Computed values

HSE06 gives Rb3KNp2Se6 [C2/m] a theoretical smallest valence-to-conduction band separation at the same k-point of 1.91 eV.

r2SCAN gives Sr3YZn4 [P4/mmm] a cell volume per atom of 27.3 Å³/atom.

r2SCAN predicts that orthorhombic barium plutonate has a NV (300 K) of 3.9e+19 cm⁻³, an energy separation to the next valence band of the same spin of 0.08 eV and an energy separation between the spin-up and spin-down valence-band maxima of 1.96 eV.

r2SCAN predicts that YScCuZn [F-43m] has an unscreened intraband plasma energy of 4.56 eV, a lowest-energy plasmon of 12.63 eV, a plasmonic figure of merit −ε′/ε″ at 633 nm of 0.30, a total solar absorptance of an opaque surface of 46 %, a visible light transmittance of a 10 nm film of 45 % and an absorptive part ε2 of the interband dielectric function averaged from 800 to 2500 nm of 21.